a-SiO₂ (4.1 OH/nm²), loss peak (mostly the O-H stretch of hydrogen-bonded OH bonded to Si; the lower in wavenumber of 2 such) in the infrared difference spectrum (after less before, reacting groups only, field normal to the surface, 20 cm-1 line width) of the step O-H* + HfCl4 → O-HfCl3* + HCl, in-plane cell area of 1.5 nm²
functional: r²SCAN+rVV10
remark: not checked against measurements; one small patch, and a learned potential made the glass; the product may have lower forms
loss of infrared intensity per cell, expressed as that of a single line of equal height: 27 km/mol

monoclinic HfO₂ in P2₁/c, no. 14, lanthanum–vacancy defect pair (La_Hf–V_O), 3-fold Hf-coordinated O site, mean distance 2.08 Å, total magnetic moment 0 μB for q = -1 and 1 μB for q = -2
functional: r2SCAN
remark: one charge would lose its carrier to a band
generalised configuration coordinate offset ΔQ between the -1 and -2 charge states: 2.01 amu^½ Å
largest atom displacement on changing charge state, -1/-2: 0.10 Å

a shorted capacitor of polar (Pca21) Hf0.5Zr0.5O2 (001) between Nb-ended NbN(111) electrodes, 8 cation planes thick, ordered alloy, rock-salt NbN strained to fit the film, abrupt single-domain model, polarization counted from cubic fluorite
functional: r²SCAN+rVV10
remark: not checked against measurements
lower principal value of the electrode's lattice-mismatch strain when fitted to the film (positive if stretched): -3.0 %
principal strain ε_max of the electrode constrained to the film lattice (negative if compressive): -2.7 %

clean Ru(0001), reaction Mo(cht)(CO)3 → C10H7MoO3* + H* (by C-H scission; Mo(cht)(CO)3 = tricarbonyl(cycloheptatriene)molybdenum), in-plane cell area 1.01 nm², pressure of the gas 10 Pa
functional: transition-state theory on optB88-vdW//r²SCAN+rVV10
remark: r2SCAN+rVV10 missed its lab check on sticking probabilities; other bonds change too
log10(k_−1/s⁻¹) for the reverse step at 250 °C: 6.7

bare W(110), NH3 adsorbed on a full inhibitor layer of (dimethylamino)trimethylsilane (bound by SiMe3(NMe2) → SiC5H14N* + ½ H2; 2.0 per nm²), 1.48 nm² cell, gas at 10 Pa
functional: transition-state theory on optB88-vdW//r²SCAN+rVV10
remark: r2SCAN+rVV10 missed its lab check on layers' densities and losses; includes a rearrangement of the surface
common logarithm of the fraction of sites occupied by the intact molecule at equilibrium at 250 °C, disregarding reactions: -8.9

zinc blende AlSb, oxygen substituting for antimony, growth conditions chosen to minimise the dopant's formation energy, chemical potentials of -5.61 eV (O) and -0.48 eV (Sb) referenced to the elements
functional: r²SCAN+rVV10 with HSE06 band edges
remark: an unsure finite-size correction; not checked against measurements
E_f(q = -3, E_F = E_VBM): 8.47 eV

CH₂CHCCH on Ir(211)
functional: detailed balance with unit sticking on r²SCAN+rVV10//rev-vdW-DF2
remark: the same calculation in rev-vdW-DF2 missed its lab check on binding energies
log10(k_d/s⁻¹) for desorption at 200 °C: -31.0
log10(k_d/s⁻¹) for desorption at 300 °C: -22.1
log10(k_d/s⁻¹) for desorption at 400 °C: -15.9

indium gallium oxide (amorphous, 3 In per 1 Ga), O atom (bonded to 3 In; 2.96 Å from the defect) at an O vacancy (charge 0; the missing O was bonded to 3 In; nearest metals In at 1.7 Å, In at 2.0 Å, In at 2.1 Å, In at 3.7 Å and In at 3.7 Å)
functional: LAK on r²SCAN geometries
remark: such values missed their lab check; a learned potential made the glass; the structure isn't a minimum in HSE06; it may ionize in a larger cell
C_Q (e²qQ/h) of ¹⁷O: 5.16 MHz

I + Ir system (two neutral atoms in free space), lowest-energy electronic solution found, vs. two non-interacting atoms
functional: scalar-relativistic PBE0
remark: not checked against measurements; lacks spin-orbit coupling, which matters here
energy relative to the separated atoms at R = 2 Å: -0.011 eV
energy relative to the separated atoms at R = 2.2 Å: -2.225 eV

gas-phase proton-transfer reaction WOF₄ + HCOOH → WO(HCOO)F₃ + HF
functional: ωB97M-V//ωB97X-D3(BJ)
remark: this method missed its lab check on transition metals' reaction enthalpies
ΔH of reaction at 298 K: 14.7 kJ mol⁻¹
molar Gibbs energy change on reaction at 100 °C and a pressure of 1 bar: 23.7 kJ mol⁻¹
molar Gibbs energy change on reaction at 200 °C and a pressure of 1 bar: 25.8 kJ mol⁻¹
molar Gibbs energy change on reaction at 300 °C and a pressure of 1 bar: 27.7 kJ mol⁻¹
molar Gibbs energy change on reaction at 400 °C and a pressure of 1 bar: 29.5 kJ mol⁻¹

pristine RuAl(110), surface Ru atom (bonded to 6 Al and 4 Ru, and to O of the adsorbate; 0.1 Å above the adsorbate-free surface's top heavy atom) beside reacted MoO2Cl2 (split into Cl2MoO (on Al and Ru) and O (on Al and Ru)), adsorption density 1.00 nm⁻²
functional: RPBE ΔSCF on r²SCAN+rVV10 geometries
remark: its lab check passed, but had no case like this; its calibration, in a metal, may not carry over; other products may be lower
Ru 3d5/2 XPS peak position on a Fermi-referenced binding-energy scale calibrated with one measured line: 278.74 eV

InGaZnO₄ in P2/m, no. 10, lithium–hydrogen defect pair (Li_Zn–Hᵢ), chemically ordered cations, lowest-energy relaxed structure in each charge state
functional: HSEsol
remark: not checked against measurements
defect relaxation volume for q = 0: -0.3 Å3
dE_f/dε for biaxial strain in the (001) plane, tension positive, q = 0: 30 meV/%
slope of defect formation energy vs. axial tensile strain, uniaxial stress in the [100] direction, q = 0: 3 meV/%

Ta at the Cu/β-Si₃N₄ coincidence phase boundary, (111) plane of Cu against (0001) plane of β-Si₃N₄, A = 0.50 nm² per solute, coincidence lattice of 9:1 surface meshes, azimuthal rotation 0°, Si₃N₄ strained by -0.3% and -0.3%
functional: PBEsol
remark: not checked against measurements; an idealized interface, with no sites tried inside the Si3N4
solute binding energy at the most stable site relative to a substitutional site in bulk Cu, negative if bound: -0.48 eV

polar Pca2_1 Hf₀.₅Zr₀.₅O₂(001) slab between the O faces of two IrO₂(100) electrodes shorted together, 8 cation planes thick, ordered alloy, rutile IrO2 strained to fit the film, abrupt single-domain model, polarization counted from cubic fluorite, polarized from bottom to top, with one O moved from the film's outermost layer into the electrode at the top interface, one per 79 Å², neutral cell, planes counted from the interface that the polarization points away from
functional: r²SCAN+rVV10
remark: not checked against measurements; an electrode reconstructed; the film became distorted at an interface
layer-projected DOS at the Fermi energy, cation layer 7: 0.0020 per eV per cation
layer-projected DOS at the Fermi energy, cation layer 8: 0.046 per eV per cation

Al-terminated Al₃Ti(110) slab with one S atom substituted for Al in its uppermost atomic plane
functional: r²SCAN+rVV10 on rescaled rev-vdW-DF2 geometries
remark: the same calculation in rev-vdW-DF2 missed its lab check on pure metals; reference state: not fully relaxed
impurity segregation energy, E(this site) − E(same site type 5.4 Å deep): -1.40 eV

cyclo[CH(SiH2)CHCHCHCH] adsorbed on Ni/Si-terminated NiSi(010) (axes b < a < c)
functional: r²SCAN+rVV10//rev-vdW-DF2
remark: the same calculation in rev-vdW-DF2 missed its lab check
formation energy (gas-phase references: SiH₄, CH₄, H₂): 3.68 eV

polar o-HfO₂ with 6.25% of the cations replaced by Al and 1.56% of the O sites left vacant as compensation, (001) film, equibiaxial strain -1%, one SQS realization, cell contents Hf₃₀Al₂O₆₃
functional: r²SCAN+rVV10
remark: not checked against measurements
tr(ε^S)/3 (static, relative): 22.3
film k value (static, out-of-plane, fixed strain): 25.9
⟨ε_∞⟩: 4.64
ε_a at fixed strain (static, long axis): 18.9
ε_22(0), electronic plus ionic, at fixed strain: 22.0
static dielectric constant along the polar c axis at fixed strain: 25.9

amorphous Si₃N₄ surface with 4.3 NH₂ nm⁻² and 4.3 NH nm⁻², reaction [C4H11N]* + MoO2Cl2 → [C4H11N]·MoO2Cl2 at a full inhibitor layer of butylamine (bound by BuNH2 → C4H11N*; 1.7 per nm²), in-plane cell area 1.16 nm², pressure of the gas 10 Pa
functional: transition-state theory on HSE06-D3(BJ)//r²SCAN+rVV10
remark: not checked against measurements; an unconfirmed saddle; its edge-sharing tetrahedra may be unusually reactive; one patch of a glass that a learned potential made; the slab has a lower form; with estimated vibrations
Arrhenius activation energy of the surface reaction starting from the adsorbed state at 400 °C: 0.79 eV
log10(k/s⁻¹) from the adsorbed state at 400 °C: 7.3
log10(k_−1/s⁻¹) for the reverse step at 400 °C: 9.6
log10 of the reactive sticking coefficient at 400 °C: 0.0

Mo(NH)(OH)Cl* dissociation to Mo(NH)(OH)* and Cl* on the Mo/N termination of β-Mo₂N(001)
functional: rev-vdW-DF2
TS Mo···Cl distance (bond cleavage): 2.92 Å
ν‡ (magnitude of the imaginary frequency, fixed slab): 45 cm-1
q_Bader(ads) at the TS: -1.04 e
zero-point energy correction to the forward activation energy: -0.02 eV

Gd,Si-codoped m-HfO₂ (P21/c), 12.5% Gd and 6.25% Si per cation site, compensating V_O on 3.12% of O sites, no applied stress, one SQS realization with cell contents Hf₂₆Gd₄Si₂O₆₂
functional: HSE06
tr(ε^S)/3 (static, relative): 16.6
smallest principal static relative permittivity, strain-clamped: 14.5
intermediate principal static dielectric constant (strain-clamped): 16.6
ε_max^S (static, largest principal value): 18.6

the reaction TiCpNCl2* → TiCpCl2* + N* on N/Ti-terminated TiN(100)
functional: rev-vdW-DF2
remark: DFT didn't follow the whole path
TS Ti···N distance (bond cleavage): 2.08 Å
ν‡ (magnitude of the imaginary frequency, fixed slab): 33 cm-1
q_Bader(ads) at the TS: -1.00 e
zero-point energy correction to the forward activation energy: 0.00 eV

Ta(CH₃O)N* + CH₃O* formation from Ta(CH₃O)₂N* on the (101̄1) plane of ε-TaN with a terminating N layer
functional: rev-vdW-DF2
remark: this method puts whole depositions too far uphill
reaction energy for separately adsorbed reactants and products: 0.14 eV

SiBrI₂_ad → SiI₂_ad + Br_ad on TiSi₂(021) (C49 phase, Si termination, axes b > c > a)
functional: harmonic transition-state theory on RPBE//rev-vdW-DF2
remark: the surface itself rearranges; an adsorbate has partly split; the barrier may be far too high, as the path may not begin at the reactant's lowest pose; an earlier saddle may be higher
log10(k_1/s⁻¹), forward step, T = 200 °C: 10.4
log10(k_1/s⁻¹), forward step, T = 300 °C: 10.8
log10(k_1/s⁻¹), forward step, T = 400 °C: 11.1

non-crystalline HfO₂ layer over a non-crystalline Al₂O₃ underlayer, O atom (bonded to 3 Hf at 1.97 to 2.17 Å; 2.1 Å from the defect's centre; 2.2 Å into the amorphous HfO2 from the interface) at an O vacancy (charge 0; 4.1 Å into the amorphous HfO2 from the interface) in a stack
functional: HSE06 ΔSCF
remark: atoms' shifts narrowly missed their lab check; one small model of the interface
core-level shift (CLS) of O 1s from its mean binding energy inside the pristine (defect-free) amorphous HfO₂: 0.38 eV